Calculated properties

Q: What does CCSD(T)//ωB97X-D3(BJ) give for the gas-phase ligand exchange TiCpCl3 + AlH3 → TiHCl3 + AlH2Cp (remark: not checked against measurements)?
A: The reaction enthalpy at 298 K is 130.0 kJ/mol.